Computed values

When the (11$\bar{2}$0) InScO surface in No. 166 (10.3 Å film) is calculated with LDA (remark: doubtful: it includes the strain energy of another functional's geometry), the surface energy is 1.05 J/m².
When the (10$\bar{1}$1) Ni$_{3}$Rh$_{2}$ surface in No. 166 (4.5 Å film) is calculated with PBEsol, the surface energy is 2.61 J/m².
We ran HSE06 on Ta at the vanadium position (Ta$_{\mathrm{V}}$) in VAg$_{2}$PO$_{6}$ in No. 12 (1 in 4) and found that its theoretical widest gap near the Fermi level is 2.778 eV and its theoretical gap between filled and empty levels is 2.778 eV.
When the (10$\bar{1}$0) surface of argentous fluoride (AgF) in No. 194 (7.9 Å film) is calculated with PBEsol, the work function is 5.60 eV.
When Ta$_{2}$Hf$_{2}$MoZr$_{3}$C$_{4}$N$_{4}$ in No. 12 is calculated with optPBE-vdW (remark: doubtful: it includes the strain energy of another functional's geometry), the formation energy is -1.20 eV per atom.
When the (11-20) surface of SrTiSn3 in P63/mmc (13.8 Å film) is calculated with HSE06, the density of states within about 0.2 eV of the Fermi level is 0.432 states/eV per atom.
We ran PBEsol on a neutral Ni vacancy (V$_{\mathrm{Ni}}$) in GaNiTa in No. 216 (24-atom cell, from the pure elements) and found that its formation energy is 2.80 eV.
We ran TM on a neutral Ir-on-Sc antisite (11-fold site) in Sc4IrCo2 in R-3m (28-atom cell) and found that its density of states within about 0.4 eV of the Fermi level is 0.661 states/eV per atom.
When a neutral Ga vacancy (site 2 of 5) in InGa5PAs5 in Pm (24-atom cell, from the pure elements) is calculated with SevenNet-0 (machine-learned potential), the formation energy is 2.07 eV.
When the (101) surface of MgHf2Ir3 in P4/mmm (15.0 Å film) is calculated with r2SCAN+SOC (remark: doubtful: it includes the strain energy of another functional's geometry), the surface energy is 2.42 J/m².
We ran HSE06 on Si at the As position (Si$_{\mathrm{As}}$) (9-fold site) in Rh$_{6}$CaAs$_{4}$ in No. 187 (1 in 12) and found that its substitution energy is -1.17 eV.
When AgAl6 in I4/mmm is calculated with EAM (force field), the shear modulus (Hill average) is 27.30 GPa, the Young's modulus (Hill average) is 73.99 GPa, the elastic constant C11 is 123.9 GPa, the elastic constant C12 is 60.82 GPa, the elastic constant C13 is 70.77 GPa and the elastic constant C33 is 114.1 GPa.
We ran N12-SX on the (100) MgH$_{2}$OCl$_{2}$ surface in No. 62 (4.4 Å film) and found that its electron affinity is 2.01 eV.
We ran r²SCAN on a neutral N vacancy (V$_{\mathrm{N}}$) (site 1 of 2) in Zr$_{3}$N$_{2}$ in No. 160 (35-atom cell) and found that its density of states within about 0.4 eV of the Fermi level is 0.591 states/eV per atom.
We ran HSE06 on a neutral Cu interstitial in Cs2NaAsBr6 in Fm-3m (30-atom cell) and found that its theoretical gap between filled and empty levels is 1.557 eV, its net spin moment of the cell is 1 μB and its largest spin moment on one atom is 0.270 μB.
We ran rVV10 on a neutral S vacancy (V$_{\mathrm{S}}$) (site 1 of 6) in Ge$_{3}$Bi$_{2}$S$_{6}$ in No. 160 (33-atom cell, from the pure elements) and found that its formation energy is 2.10 eV.
We ran r²SCAN on a (11-20) film of TiSe (about 8 Å thick, with S for the outermost Se) and found that its work function is 3.51 eV.
When a neutral N vacancy (V$_{\mathrm{N}}$) (next to 1 In, 3 Sc and 2 Y) in InSc$_{3}$Y$_{2}$N$_{6}$ in No. 10 (24-atom cell, from the pure elements) is calculated with HSE06 (remark: doubtful: it includes the strain energy of another functional's geometry), the formation energy is 3.10 eV.
When the (10-10) surface of W5Mo3 in R32 (10.2 Å film) is calculated with optB88-vdW, the work function is 4.02 eV.
We ran PBEsol on Bi at the Si position (Bi$_{\mathrm{Si}}$) in Pd$_{5}$Y$_{2}$Si$_{2}$ in No. 123 (1 in 8) and found that its density of states within about 0.4 eV of the Fermi level is 0.345 states/eV per atom.
We ran SevenNet-0 (machine-learned potential) on a neutral P antisite on the Ru site (P$_{\mathrm{Ru}}$) in Ru$_{4}$PrP$_{12}$ in No. 204 (34-atom cell, from the pure elements) and found that its formation energy is 2.48 eV.
When the (110) InCu$_{2}$Gd surface in No. 225 (9.3 Å film) is calculated with PBEsol, the density of states within about 0.2 eV of the Fermi level is 0.714 states/eV per atom, the spin polarisation near the Fermi level is -14.98 % and the largest spin moment on one atom is 6.990 μB.
When CeSrN$_{2}$ in No. 166 is calculated with HSE06 (remark: doubtful: it includes the strain energy of another functional's geometry), the formation energy is -1.36 eV per atom.
When In$_{2}$Mg$_{2}$Co in No. 123 is calculated with LAK, the density of states within about 0.4 eV of the Fermi level is 0.445 states/eV per atom.